We ran r²SCAN on orthorhombic Ti2HfCN2 (space group #71) and found that its density of states within about 0.4 eV of the Fermi level is 0.321 states/eV per atom.

When a neutral Bi self-interstitial (Bi_{i}) in tetragonal NaBi (space group #123) (32-atom cell) is calculated with r²SCAN, the density of states within about 0.4 eV of the Fermi level is 0.338 states/eV per atom.

When Cr replacing W (CrW) in hexagonal WSnSe4 (space group #187) (1 in 4) is calculated with rev-vdW-DF2 (remark: doubtful), the density of states within about 0.4 eV of the Fermi level is 0.377 states/eV per atom.

We ran GGA-PBEsol on Hf replacing La (HfLa) in C15 LaIr2 (1 in 8) and found that its density of states within about 0.4 eV of the Fermi level is 0.726 states/eV per atom.

When Sb substituting for Se in 1T-PtSe2 (space group P-3m1) (under -2% of biaxial strain in the (0001) plane, 1 in 18) is calculated with PBE+D3(BJ) (remark: doubtful: the average over energy may be far from the value at the Fermi level itself, and can even change the other way), the density of states within about 0.4 eV of the Fermi level is 0.264 states/eV per atom.

We ran r²SCAN on the neutral C interstitial (C_{i}) in monoclinic Ta5NbN6 (space group #6) (24-atom cell) and found that its density of states within about 0.4 eV of the Fermi level is 0.147 states/eV per atom.

When cubic TiNbCo4 (space group #216) is calculated with GGA-PBE, the density of states within about 0.4 eV of the Fermi level is 1.524 states/eV per atom, the spin polarisation near the Fermi level is -12.44 % and the largest spin moment on one atom is 0.469 μB.

We ran GGA-PBEsol on tetragonal TiZrCN (space group #99) and found that its density of states within about 0.4 eV of the Fermi level is 0.265 states/eV per atom.

We ran GGA-PBE on orthorhombic W2NbVO8 (space group #35) and found that its density of states within about 0.4 eV of the Fermi level is 0.364 states/eV per atom and its spin polarisation near the Fermi level is 2.39 %.

When Ga replacing Al (GaAl) in trigonal Ti4Al2CN (space group #164) (25% Ga) is calculated with optB88-vdW, the density of states within about 0.4 eV of the Fermi level is 0.420 states/eV per atom.

When P replacing Se (PSe) (site 4 of 8) in trigonal NbW2MoSe8 (space group #156) (1 in 24) is calculated with PBE+D3(BJ) (remark: doubtful), the density of states within about 0.4 eV of the Fermi level is 0.301 states/eV per atom.

When Si replacing Ge (SiGe) (next to 1 Au, 3 Pt and 6 Zn) in rhombohedral PtAuZn2Ge2 (space group #160) (1 in 8) is calculated with GGA-PBE, the density of states within about 0.4 eV of the Fermi level is 0.372 states/eV per atom.

We ran GGA-PBE on Sn replacing Ti (SnTi) (site 1 of 4) in orthorhombic Ti2CN (space group #65) (6.25% Sn) and found that its density of states within about 0.4 eV of the Fermi level is 0.307 states/eV per atom.

When a neutral Sn-site vacancy (VSn) (next to 4 Al, 1 Ga and 4 Mn) in tetragonal Mn2GaAlSn2 (space group #99) (24-atom cell) is calculated with TPSS, the density of states within about 0.4 eV of the Fermi level is 0.645 states/eV per atom, the spin polarisation near the Fermi level is -21.93 %, the net spin moment of the cell is 22.96 μB and the largest spin moment on one atom is 3.006 μB.

When As substituting for S (site 2 of 4) in W3MoS4Te4 (space group Pm) (1 in 8) is calculated with LDA, the density of states within about 0.4 eV of the Fermi level is 0.284 states/eV per atom.

We ran LDA on Ge replacing Si (GeSi) (next to 4 Co) in orthorhombic Co3NiSi8 (space group #47) (1 in 16) and found that its density of states within about 0.4 eV of the Fermi level is 0.282 states/eV per atom.